Computed values

a free-standing (001) film of 6 cation layers cut from tetragonal (P42/nmc) Hf0.5Zr0.5O2 (indexed on a 3.6 × 3.6 × 5.2 Å cell, Hf and Zr in alternate planes, with 4 H2O taken up on each face per 26 Å² cell) was studied in r2SCAN+rVV10 (remark: not checked against measurements; it may have no barrier to the lower form; some molecules are loosely bound and turn easily; sensitive to the arrangement of H; only metastable), where its bulk-referenced out-of-plane strain between cation planes 1 and 2 (labeled from the higher-vacuum-level side) equals -0.2 %, its bulk-referenced out-of-plane strain between cation planes 2 and 3 (labeled from the higher-vacuum-level side) equals 0.0 %, its bulk-referenced out-of-plane strain between cation planes 3 and 4 (labeled from the higher-vacuum-level side) equals 0.0 %, its bulk-referenced out-of-plane strain between cation planes 4 and 5 (labeled from the higher-vacuum-level side) equals 0.0 % and its bulk-referenced out-of-plane strain between cation planes 5 and 6 (labeled from the higher-vacuum-level side) equals -0.2 %.